Computed values

Neutral V_Se (site 1 of 3) in ordered HfSe1.5Te0.5 in C2/m (24-atom cell, from the pure elements) was studied in HSE06+D3(BJ) (remark: doubtful: it includes the strain energy of another functional's geometry), where its E_form equals 4.7 eV.

Within HSE06+D3(BJ), a neutral As interstitial in Te3As4 in C2/m (42-atom cell, As-rich) (remark: doubtful: it includes the strain energy of another functional's geometry) is found to have an E_form of 1.8 eV.